Computed values

Compound & Case & Method & Remark & Transition level above valence band of Si (+1/-1) [eV] \\
\hline
interstitial H near the interface of SiO2 on Si(110) & 3.0 Å into the amorphous SiO2 from interface 2, bonded to 1 O at charge +1, bonded to 1 Si at charge -1 & TASK & one site in one model; its depth differs with its charge; the same calculation in HSE06 missed its lab check & 0.94 \\